Simulation summary

## MgZr2N3 (#71)
r2SCAN results
width of the transparency window above the lowest plasmon: 0.68 eV
hyperbolic bandwidth: 0.74 eV
C*: 26
lightness index L*: 52
a*: 26
b* (yellowness/blueness): 5

## CaY3C6 (#161), spin-orbit: if heavy
linear response in r2SCAN results
λ_e-ph: 1.75

## Mg6Ti2TaO5N4 (#164)
r2SCAN results
formation enthalpy: -2.33 eV/atom

## Cd3Sb2O8 (#12), (20-1) surface plane
r2SCAN results
specific surface energy: 0.89 J m⁻²

## ScGe2SbTe6 (#146)
r2SCAN+rVV10 results
net magnetic moment μ: 0.00 μB per atom

## stannite-type Cu2CdSiTe4, temperature: 300
Boltzmann equation in r2SCAN results
average κ_L at 300 K (BTE, r2SCAN): 4.95 W m-1 K-1
smallest principal value of the lattice thermal conductivity tensor at 300 K from the Boltzmann transport equation with r²SCAN: 4.28 W m-1 K-1
κ_ph anisotropy ratio (max/min, 300 K, r2SCAN-BTE): 1.23
average phonon linewidth-to-frequency ratio at 300 K from the Boltzmann transport equation with r2SCAN: 1.48 %
off-diagonal share of the lattice thermal conductivity at 300 K from r2SCAN Boltzmann transport: 1.90 %

## Dy6ReO12 (P21/c)
r2SCAN results
formation enthalpy: -3.45 eV/atom

## NaPd3Tl4Pb (P6/mmm)
r2SCAN results
net magnetic moment μ: 0.00 μB per atom

## YTiO3F (#12)
evGW0 results
calculated band gap: 6.35 eV

## YAs (P63/mmc), (10-10) surface
r2SCAN results
specific surface energy: 0.94 J m⁻²

## Rb4Hf2(O2)F10 (Immm)
BSE on r2SCAN results
linear dichroism at the O 1s absorption edge: 18.02 Mb
BSE core-exciton binding energy of the first O K-edge peak: 6.5 eV

## CsBa3Ca12Nb16O48 (#202)
r2SCAN results
atomic volume: 12.7 Å3/atom

## HfTi4Mo3 (R-3m)
r2SCAN results
formation enthalpy: -0.07 eV/atom

## Li3Ti4O8 (#8)
r2SCAN results
compression modulus: 150 GPa

## GeSeS (C2)
r2SCAN results
theoretical density: 2.67 g/cm^3
energy relative to competing phases: 20 meV atom⁻¹
experiment: GeSeS (α): density = 4 g/cm³

## Ba2PbSbO6 (R-3)
r2SCAN results
theoretical density: 7.50 g/cm^3
energy relative to competing phases: -2 meV atom⁻¹
cohesive energy: 4.82 eV/atom
D(E_F): 0.12 per eV per atom

## AgSi2As3 (#44)
r2SCAN results
theoretical density: 4.84 g/cm^3
energy relative to competing phases: 74 meV atom⁻¹
cohesive energy: 3.49 eV/atom
D(E_F): 0.06 per eV per atom

## Na2SrS2 (#164)
Meep, on r2SCAN with the gap of HSE06 results
wire-grid polarisation extinction ratio for 193 nm light: 35.1 dB
wire-grid transmission for the passed polarisation at 193 nm: 28 %

## LaBi2Te4I (R3m)
optB86b-vdW results
formation enthalpy: -0.65 eV/atom

## LiNiF3 (#167)
r2SCAN results
theoretical density: 3.95 g/cm^3
energy relative to competing phases: 28 meV atom⁻¹
cohesive energy: 4.37 eV/atom

## CsTaF6 (#148)
r2SCAN+rVV10 results
atomic volume: 17.1 Å3/atom

## LiSbO3 (#52)
r2SCAN results
ε_∞ (polaron model input): 3.55
static dielectric constant used in the polaron calculation: 12.1

## Na2BiSbSe4 (#14)
r2SCAN results
atomic volume: 26.7 Å3/atom

## LaIr4Sn3Sb9 (#146), temperature: 300
r2SCAN+rVV10 results
maximum directional lattice thermal conductivity at 300 K from the Boltzmann transport equation with r2SCAN: 2.97 W m-1 K-1
isotopically pure average lattice thermal conductivity at 300 K (r2SCAN, BTE): 2.93 W m-1 K-1
4ph scattering rate Γ_4ph normalised by the total rate for heat-carrying modes at 300 K (BTE with r2SCAN force constants): 11.7 %
thermal-conductivity-weighted median phonon mean free path at 300 K from r2SCAN BTE calculations: 63.6 nm
BTE-calculated LTC along the a axis at 300 K using r2SCAN: 2.88 W m-1 K-1
lattice contribution to the thermal conductivity along b at 300 K (Boltzmann transport, r2SCAN meta-GGA): 2.88 W m-1 K-1